Computed values

formula & space group & theory & theoretical smallest direct gap [eV] \\
\hline
ZnHfO3 & R3c & hybrid DFT (HSE06) & 5.381 \\